First-principles data

Crystal  Symmetry  Case  Method  Remark  Result  experiment
AlIn$_{2}$N$_{4}$Sc  No. 111  In-site Cd, x_Cd = 25%  GGA-PBE  -  calculated widest gap in the density of states around E$_{F}$ 0.963 eV; calculated electronic gap between occupied and empty levels 0.000 eV  -
Au$_{2}$Ni$_{3}$Pd$_{2}$Pt  No. 42  -  MACE-MPA-0 (machine-learned potential)  -  VRH shear modulus G 47.71 GPa; E$_{VRH}$ 130.0 GPa; frequency of the highest optical mode at Γ in the computed cell 216.4 cm^-1; ΔH$_{mix}$ relative to Pt$_{2}$PdAu (Pmm2) and Ni$_{2}$PdAu (Pmm2) -19.17 meV/atom  -
Mo2WO9  Cmmm  -  r²SCAN  -  density 4.829 g/cm³; ⟨d$_{NN}$⟩ 1.897 Å; unit cell dimension a 7.373 Å; lattice parameter b 12.79 Å; lattice parameter c 3.792 Å; average distance d$_{avg}$ from W to the 6 nearest atoms 1.899 Å  -
AlAs$_{3}$GaIn  No. 25  Al-site Sn, substitution level 1/4  GGA-PBE  -  calculated widest gap in the density of states around E$_{F}$ 0.283 eV; calculated electronic gap between occupied and empty levels 0.000 eV  -
WC-type tantalum mononitride  -  (11$\bar{2}$0) surface, 10.2 Å thick layer  PET-OMAD-S (machine-learned potential)  -  surface energy σ 3.05 J/m^2  -
GaIn$_{2}$Sb$_{3}$Te$_{9}$  -  atomically thin sheet  GGA-PBE  doubtful  CBM depth below vacuum 4.90 eV  -
MgO$_{2}$Sn  No. 39  atomically thin sheet, layer count 2  rVV10  -  ionisation energy 5.08 eV  -
Hf$_{2}$S$_{2}$Se$_{4}$Zr  -  atomically thin sheet  GGA-PBE  -  CBM depth below vacuum 5.10 eV  -
C15 ZrMo2  Fd-3m  Sc substituting for Zr, 1 in 8  GGA-PBEsol  -  substitution energy E$_{sub}$ 0.37 eV  -
trigonal ordered In0.5Ga0.25Al0.25N (11-20) surface  P3m1  6.7 Å thick layer  LDA  doubtful: it includes the strain energy of another functional's geometry  surface energy σ 1.54 J/m^2  -
GaP (gallium(III) phosphide)  No. 166  -  GGA-PBE  -  unit cell dimension a 3.882 Å; lattice parameter c 19.30 Å; density 3.983 g/cm³; ⟨d$_{NN}$⟩ 2.311 Å; shortest interatomic distance 2.219 Å  GaP (cubic -43m, F-43m): density = 4130 kg/m³, or 4.13 g/cm³
Au$_{7}$Cs$_{2}$Rb$_{2}$Sn$_{2}$  No. 160  -  GGA-PBEsol  -  electronic DOS in a window of about ±0.4 eV centered on the Fermi energy 0.256 states/eV per atom; ΔH$_{mix}$ relative to Cs$_{4}$Au$_{7}$Sn$_{2}$ (R$\bar{3}$m) and Rb$_{4}$Au$_{7}$Sn$_{2}$ (R$\bar{3}$m) 0.630 meV/atom  -